Simulation summary

When rhombohedral Y₂Ru₃Zn in R3̄m is calculated with DFT-r2SCAN, the interband ε2 (0.5 eV) is 66, the interband ε2 (0.75 eV) is 55, the interband ε2 (1 eV) is 48, the interband ε2 (1.25 eV) is 46, the interband ε2 (1.5 eV) is 37 and the interband ε2 (2 eV) is 22.
When ScMg3Ag2 in Pmc21 is calculated with DFT-r2SCAN, the interband ε2 (3 eV) is 9.3 and the interband ε2 (5 eV) is 2.5.
We ran DFT-r2SCAN on monoclinic Mg₂AlSn in P2₁/m and found that its interband ε2 (0.5 eV) is 17, its interband ε2 (0.75 eV) is 13, its interband ε2 (1 eV) is 11, its interband ε2 (1.25 eV) is 14, its interband ε2 (1.5 eV) is 24 and its interband ε2 (2 eV) is 45.
We ran DFT-r2SCAN on cubic Co₃Rh in Pm3̄m and found that its interband ε2 (3 eV) is 15 and its interband ε2 (5 eV) is 5.5.
We ran DFT-r2SCAN on tetragonal TiTa₃Mo₄ in P4/mmm and found that its interband ε2 (3 eV) is 19 and its interband ε2 (5 eV) is 17.
We ran DFT-r2SCAN on tetragonal MgPd₆Sb in P4/mmm and found that its interband ε2 (3 eV) is 12 and its interband ε2 (5 eV) is 5.6.
We ran DFT-r2SCAN on tetragonal ZrCuGeP in P4/nmm and found that its interband ε2 (0.5 eV) is 49, its interband ε2 (0.75 eV) is 38, its interband ε2 (1 eV) is 30, its interband ε2 (1.25 eV) is 21, its interband ε2 (1.5 eV) is 21 and its interband ε2 (2 eV) is 20.
We ran DFT-r2SCAN on hexagonal LaMgCu in P6̄2m and found that its interband ε2 (3 eV) is 7.8 and its interband ε2 (5 eV) is 5.3.
When TaNiIrZn in F-43m is calculated with DFT-r2SCAN, the interband ε2 (0.5 eV) is 87, the interband ε2 (0.75 eV) is 90, the interband ε2 (1 eV) is 45, the interband ε2 (1.25 eV) is 13, the interband ε2 (1.5 eV) is 13 and the interband ε2 (2 eV) is 22.
When Mg2NiAu8 in Immm is calculated with DFT-r2SCAN, the interband ε2 (0.5 eV) is 106, the interband ε2 (0.75 eV) is 60, the interband ε2 (1 eV) is 46, the interband ε2 (1.25 eV) is 35, the interband ε2 (1.5 eV) is 30 and the interband ε2 (2 eV) is 18.
We ran DFT-r2SCAN on monoclinic AgZn₄Al₅ in C2/m and found that its interband ε2 (0.5 eV) is 135, its interband ε2 (0.75 eV) is 50, its interband ε2 (1 eV) is 22, its interband ε2 (1.25 eV) is 13, its interband ε2 (1.5 eV) is 11 and its interband ε2 (2 eV) is 18.
When hexagonal La₃Pt₂AgIn₃ in P6̄2m is calculated with DFT-r2SCAN, the interband ε2 (0.5 eV) is 33, the interband ε2 (0.75 eV) is 32, the interband ε2 (1 eV) is 29, the interband ε2 (1.25 eV) is 36, the interband ε2 (1.5 eV) is 35 and the interband ε2 (2 eV) is 15.
We ran DFT-r2SCAN on YIrGa6 in P4/mmm and found that its interband ε2 (3 eV) is 16 and its interband ε2 (5 eV) is 8.6.
We ran DFT-r2SCAN on orthorhombic YRuP in Pnma and found that its interband ε2 (3 eV) is 15 and its interband ε2 (5 eV) is 10.
When trigonal Ti₃GeCN in P3̄m1 is calculated with DFT-r2SCAN, the interband ε2 (3 eV) is 12 and the interband ε2 (5 eV) is 10.
We ran DFT-r2SCAN on rhombohedral Ca₂Cu₁₇ in R3̄m and found that its interband ε2 (3 eV) is 9.2 and its interband ε2 (5 eV) is 4.3.